Computed values

According to DFT (r2SCAN), the (0001) surface of RbPaN2 [R-3m] has a surface energy of 0.56 J/m².

At the derived from diffusion Monte Carlo on cohesion (with LDA's fixed nodes) and from the RPA on formation and cohesion (on r²SCAN's orbitals) level, Si2B11P [Cm] shows a shortfall of the RPA's cohesive energy of 0.36 eV per atom.

According to DFT (r2SCAN), Cu7O3 [Pmmm, No. 47] (remark: the magnetic order is undecided) has a largest atomic moment of 0.61 μB, a magnetisation of 0.01 T, a size of the spin polarisation at Fermi level of 3 % and a lead of parallel spins over the best other order of -30 meV per magnetic atom.

According to DFT (r2SCAN), NiCoSe4 [Pnma, No. 62] has a density of 6.45 g/cm³, an energy above competing phases of 37 meV/atom, a cohesive energy of 3.54 eV/atom and a states at Fermi level of 0.27 per eV per atom.